polar Pca2₁ Hf0.5Zr0.5O2 with cation-site fractions of 6.25% Y and 3.12% W, zero stress, single Zr15Hf14Y2WO64 SQS, single domain, axis 1 ∥ long axis, axis 3 ∥ P (fluorite reference) by LDA (remark: not checked against measurements) → elastic tensor component C11 397 GPa, elastic tensor component C22 393 GPa, elastic tensor component C33 375 GPa, elastic tensor component C23 134 GPa, elastic tensor component C13 128 GPa, elastic tensor component C12 162 GPa
polar orthorhombic (Pca21) Hf0.5Zr0.5O2 with Gd on 6.25% of the cation sites, Ti on 3.12% of the cation sites and compensating vacancies on 1.56% of the O sites, stress-free, one quasi-random Zr15Hf14Gd2TiO63 cell, single domain, axis 1 the long one and 3 along the polarization as counted from fluorite by r2SCAN+rVV10 (remark: not checked against measurements) → elastic tensor component C11 362 GPa, elastic tensor component C22 386 GPa, elastic tensor component C33 384 GPa, elastic tensor component C23 130 GPa, elastic tensor component C13 116 GPa, elastic tensor component C12 146 GPa
polar Pca2₁ HfO2 with cation-site fractions of 3.12% Sc and 3.12% V, zero stress, single Hf30ScVO64 SQS, single domain, axis 1 ∥ long axis, axis 3 ∥ P (fluorite reference) by r²SCAN (remark: not checked against measurements) → elastic tensor component C11 320 GPa, elastic tensor component C22 395 GPa, elastic tensor component C33 394 GPa, elastic tensor component C23 126 GPa, elastic tensor component C13 90 GPa, elastic tensor component C12 120 GPa
Ca-Nb co-doped wurtzite GaN with 8.33% Ca and 4.17% Nb on the cation sites, zero stress, single Ga42Ca4Nb2N48 SQS, monodomain state by HSE (remark: not checked against measurements) → elastic tensor component C11 311 GPa, elastic tensor component C12 127 GPa, elastic tensor component C13 107 GPa, elastic tensor component C33 313 GPa, elastic tensor component C44 85 GPa
polar orthorhombic (Pca21) ZrO2 with Y on 12.5% of the cation sites, Si on 6.25% of the cation sites and compensating vacancies on 3.12% of the O sites, stress-free, one quasi-random Zr26Y4Si2O62 cell, single domain, axis 1 the long one and 3 along the polarization as counted from fluorite by r2SCAN+rVV10 (remark: not checked against measurements) → elastic tensor component C11 309 GPa, elastic tensor component C22 359 GPa, elastic tensor component C33 350 GPa, elastic tensor component C23 120 GPa, elastic tensor component C13 106 GPa, elastic tensor component C12 126 GPa
Mg-Hf co-doped wurtzite GaN with 16.7% Mg and 16.7% Hf on the cation sites, (0001) film, equibiaxial strain 0%, one SQS realization (Ga32Mg8Hf8N48), single polarization domain by LDA (remark: not checked against measurements) → elastic tensor component C11 288 GPa, elastic tensor component C12 135 GPa, elastic tensor component C13 116 GPa, elastic tensor component C33 251 GPa, elastic tensor component C44 77 GPa
polar orthorhombic (Pca21) Hf0.5Zr0.5O2 with Ag on 6.25% of the cation sites and compensating vacancies on 4.69% of the O sites, zero stress, single Hf15Zr15Ag2O61 SQS, single domain, axis 1 ∥ long axis, axis 3 ∥ P (fluorite reference) by GGA-PBEsol (remark: not checked against measurements) → elastic tensor component C11 288 GPa, elastic tensor component C22 349 GPa, elastic tensor component C33 363 GPa, elastic tensor component C23 126 GPa, elastic tensor component C13 110 GPa, elastic tensor component C12 130 GPa